Computed values

Mg4ZnCdO6 (Pm), +1% biaxial strain in the (001) plane by DFT (PBE) → CBM effective mass 0.28 mₑ
ordered Ta0.5Nb0.5C (P-3m1) by DFT (PBE) → volume per atom 11.8 Å^3/atom
GaAlPAs (R3m), +0.5% biaxial strain in the (11-20) plane by DFT (PBEsol) → relative change in the (11-20) interplanar spacing -0.298 %
ordered Al0.5Ga0.5As (Pmn21) by DFT (PBEsol) → calculated E_g 1.02 eV